Computed values

Au/Ru(0001) (single adatom, 1.5% biaxial tensile strain) / transition-state theory on PBEsol with r2SCAN+rVV10's prefactor (remark: not checked against measurements; only a scale, as the barrier is under 3 kT) / site-to-site jump frequency per path along the easiest direction at 250 °C: 6.9e+10 s⁻¹ / site-to-site jump frequency per path along the easiest direction at 400 °C: 1.3e+11 s⁻¹
amorphous 3:2:1 indium-gallium-zinc oxide, O atom (neighbours Ga at 1.88 Å (which has 3 O), Zn at 1.93 Å (4 O), Zn at 1.95 Å (4 O), In at 2.29 Å (6 O); 2.81 Å from the defect) at an O vacancy holding two H (charge 0; as two H on metals; the missing O was bonded to 1 In and 2 Ga; nearest metals Ga at 2.1 Å, In at 2.1 Å, Ga at 2.4 Å, Ga at 3.2 Å and In at 3.7 Å) / HSE06 ΔSCF on r2SCAN geometries (remark: not checked against measurements; a learned potential made the glass) / ΔBE(O 1s) relative to the O mean in the defect-free film: 0.08 eV
the reaction SiH4* → SiH3* + H* on Si-terminated NiSi2(111) precovered with 15.6 Si per nm², 1.15 nm² cell / RPBE//rev-vdW-DF2 / transition-state level on the energy profile, with the gas-phase reactant as zero: 1.10 eV / difference in gas-referenced transition-state energy between the covered and clean surfaces (covered − clean): 0.05 eV
Ga<sub>2</sub>O<sub>3</sub> (amorphous), O atom (bonded to 3 Ga; 2.49 Å from the defect) at interstitial H (charge -1; as a hydroxyl; nearest metals Ga at 2.5 Å, Ga at 2.5 Å, Ga at 2.7 Å, Ga at 2.9 Å and Ga at 3.1 Å) / r²SCAN (remark: such values missed their lab check; a learned potential made the glass; metals trap two of the electrons) / NQCC C_Q for ¹⁷O: 5.70 MHz / η (EFG): 0.43